First-principles data

Within DFT (PBE), a sheet of SnSSe (+2.25% uniaxial strain in its plane, at right angles to a shortest lattice vector, other dimensions held) is found to have an electron effective mass of 0.37 electron masses.

tetragonal calcium zinc oxide CaZn3O4 (I-42m, no. 121) (uniaxially strained by +1% along [100]) was studied in DFT-LDA, where its electron effective mass equals 0.27 electron masses.

tetragonal Zr3Si5C8 (P-4, no. 81) was studied in DFT-LDA (remark: doubtful: the gap is so narrow that the bands may be inverted), where its electron effective mass equals 0.43 electron masses.

A sheet of SnS2 was studied in DFT (PBEsol), where its electron effective mass equals 0.37 electron masses.

monoclinic scandium indium gallium oxide ScInGa2O6 (Cm, no. 8) (+3% biaxial strain in (001), no Poisson relaxation) was studied in DFT (PBE), where its electron effective mass equals 0.29 electron masses.

corundum-type indium oxide (R-3c, no. 167) (uniaxially strained by +1.5% along [0001]) was studied in DFT (PBE), where its electron effective mass equals 0.15 electron masses. Experimentally, unstrained In2O3 (cubic, Ia-3) has an electron mass of 0.3 m_e.

Within DFT (PBE), WMo3S8 (P-6m2) (+1% biaxial strain in the (0001) plane) (remark: doubtful) is found to have an electron effective mass of 0.64 electron masses.

Within SCAN, orthorhombic hafnium silicate (HfSiO4) (Cmmm, no. 65) ([010]–[100] shear strain: +3%) is found to have an electron effective mass of 0.56 electron masses.

Within optB88-vdW, 8H-silicon carbide (P6_3mc, no. 186) (uniaxially strained by -0.75% along [11-20]) is found to have an electron effective mass of 0.39 electron masses. When unstrained SiC (alpha, wurtzite, P63mc) is measured, the electron mass is 0.6 m_e (300 K).

Within DFT (PBE), trigonal indium aluminum gallium nitride In3AlGa2N6 (P31m, no. 157) (uniaxially strained by +3% along [0001]) is found to have an electron effective mass of 0.08 electron masses.

zinc-blende GaP (F-43m) was studied in PW91, where its electron effective mass equals 0.09 electron masses. In experiments on GaP (F-43m), the electron mass is 0.25 m_e (n-type, cyclotron mass, B along [100], pulsed-field cyclotron resonance).

3R-MoSSe (R3m, no. 160) (+2% equibiaxial strain in (0001)) was studied in PBE+D3(BJ) (remark: doubtful), where its electron effective mass equals 0.70 electron masses.

Y2Sc2GaN5 (R3m) was studied in DFT (PBEsol), where its electron effective mass equals 0.27 electron masses.

Within vdW-DF-cx, hexagonal WSSe (P-6m2, no. 187) (-2% equibiaxial strain in (0001)) is found to have an electron effective mass of 0.43 electron masses.

tetragonal calcium zirconium titanium oxide Ca2ZrTiO6 (P4/mmm, no. 123) was studied in LDA+U, where its electron effective mass equals 0.56 electron masses.

Within DFT (PBEsol), SrPbHfTiO6 (Pmmm) (+1.5% biaxial strain in the (001) plane) is found to have an electron effective mass of 0.71 electron masses.

trigonal SnSi5C6 (P3m1, no. 156) (+2.25% biaxial strain in (0001), no Poisson relaxation) was studied in PBE+D3, where its electron effective mass equals 0.38 electron masses.

Within DFT (PBE), trigonal CdPbSSe (P3m1, no. 156) is found to have an electron effective mass of 0.28 electron masses.

Within LAK, rhombohedral scandium indium oxide ScInO3 (R3c, no. 161) is found to have an electron effective mass of 0.41 electron masses.

Within LAK, monoclinic ordered Mg0.5Zn0.5Se (Cm, no. 8) (+0.8% equibiaxial strain in (100)) is found to have an electron effective mass of 0.20 electron masses.

Within r2SCAN meta-GGA, tetragonal ordered Ge0.3Si0.7 (I-4m2, no. 119) is found to have an electron effective mass of 0.28 electron masses.

monoclinic InKP2S7 (C2, no. 5) was studied in r2SCAN meta-GGA (remark: doubtful), where its electron effective mass equals 1.77 electron masses.

trigonal NaK3S2O8 (P-3m1, no. 164) (+2.4% equibiaxial strain in (10-10)) was studied in optB88-vdW, where its electron effective mass equals 0.51 electron masses.

high-temperature clinoenstatite (magnesium metasilicate) (C2/c, no. 15) (uniaxially strained by -2% along [010]) was studied in DFT (PBEsol), where its electron effective mass equals 0.43 electron masses.

Within PBE+D3(BJ), Ga2SeS (P3m1) (+3% uniaxial strain along [1-100], other dimensions held) is found to have an electron effective mass of 0.16 electron masses.

Within GLLB-SC, CdMg3S3Te (P3m1) (+2% biaxial strain in the (0001) plane) is found to have an electron effective mass of 0.28 electron masses.

trigonal ordered Cd0.2Zn0.8S (P3m1, no. 156) (-2% equibiaxial strain in (0001)) was studied in DFT (PBEsol), where its electron effective mass equals 0.19 electron masses.

Within revPBE+D3(BJ), monoclinic RbCsGe2Cl6 (Pm, no. 6) (uniaxially strained by -0.8% along [100]) is found to have an electron effective mass of 1.23 electron masses.

Within RPBE+D3, CaCdZnTe3 (P3m1) is found to have an electron effective mass of 0.12 electron masses.

Rb3GaP2 (C2/c) (on the lattice of K3GaP2) was studied in PBE+D3(BJ), where its electron effective mass equals 0.32 electron masses.

tetragonal tin hafnium oxide SnHfO4 (P-42_1m, no. 113) (+3% strain along [110], no Poisson relaxation) was studied in r2SCAN+rVV10, where its electron effective mass equals 0.40 electron masses.

orthorhombic AlB3N4 (Amm2, no. 38) (at 1 GPa) was studied in rVV10, where its electron effective mass equals 0.84 electron masses.